Simulation summary

When (dimethylamino)trimethylsilane adsorbed on OH-terminated α-cristobalite SiO2(101) (single silanols, 4.9 OH/nm²) (1.63 nm² supercell) is calculated with rev-vdW-DF2//r2SCAN+rVV10 (remark: not checked against measurements), the molecular adsorption energy (negative if bound) is -0.97 eV. We ran RPBE on adsorbed NH2 on bare Cu(111) (associative (non-dissociative) adsorption at 1.14 nm⁻²) and found that its shortest bond from adsorbate N to surface Cu is 2.00 Å. When a short-circuited capacitor of orthorhombic Pca2_1 Hf0.5Zr0.5O2(001) with TaN(001) electrodes (8 cation planes thick, ordered alloy, rock-salt TaN strained to fit the film, abrupt single-domain model, polarization counted from cubic fluorite, planes counted from the interface that the polarization points away from) is calculated with r2SCAN+rVV10 (remark: not checked against measurements; the electrode is strained by up to 6.9%), the out-of-plane polar cation-anion offset in cation plane 2 is 0.39 Å, the out-of-plane polar cation-anion offset in cation plane 3 is 0.27 Å, the out-of-plane polar cation-anion offset in cation plane 4 is 0.27 Å, the out-of-plane polar cation-anion offset in cation plane 5 is 0.27 Å, the out-of-plane polar cation-anion offset in cation plane 6 is 0.26 Å and the out-of-plane polar cation-anion offset in cation plane 7 is 0.26 Å. When Cl on O's site in α-Al2O3 (space group R-3c) (charge +1, atom: O with 4 Al at 1.77 to 2.05 Å, 3.9 Å from the defect) is calculated with PBEsol ΔSCF on r2SCAN geometries (remark: such values missed their lab check), the core-level O 1s binding-energy shift (relative to the perfect crystal) is 0.69 eV. When an O atom (bonded to 1 In, 1 Ga and 2 Zn; 2.74 Å from the defect) at interstitial H (charge -1; as H on metal; nearest metals Zn at 1.7 Å, Zn at 1.8 Å, In at 2.2 Å, Zn at 2.5 Å and In at 3.2 Å) in amorphous form of InGaZnO4 is calculated with HSE06 on r2SCAN geometries (remark: such values missed their lab check; a learned potential made the glass; usually not the lowest form at this charge), the quadrupole coupling C_Q of ¹⁷O is -2.23 MHz. When three-reactant thermal ALD of molybdenum on the Mo(321) facet, with a Mo(CO)6 dose, then an O3 dose, then a H2 dose (doses: 10 Pa for 2 s then 100 Pa for 10 s then 100 Pa for 10 s, with 5 s purges) is calculated with a mean-field microkinetic model on optB88-vdW//rev-vdW-DF2 (worse than guessing on published processes) (remark: this model missed its lab check; every site acts as a step edge in the model; the model has no sink for the precursor's carbon, so any that stays limits growth; saturation is unsure, as dense layers rebuild the surface; unlimited, CVD-like growth from an endless supply of gas, with solid C favoured; the precursor alone deposits more if its residues can form a compound), the net Mo growth per cycle (200 °C) is 1100 atoms/nm². When the gas-phase electron-impact dissociative ionization Cu(NH3) + e⁻ → Cu⁺ + NH3 + 2e⁻ is calculated with r2SCAN-D4//ωB97X-D3(BJ) (remark: not checked against measurements), the thermochemical threshold energy at 0 K is 8.99 eV. We ran r2SCAN on F at the Rh(111)/TiN(001) coincidence interface (interfacial solute density of one atom per 1.00 nm², 16:11 surface cells in coincidence at 4.3°, TiN side strained by 2.4% and -0.8%) (remark: not checked against measurements; an idealized interface, with no sites tried inside the TiN) and found that its segregation energy from a substitutional site in bulk Rh (negative if bound) (most stable site) is -2.52 eV.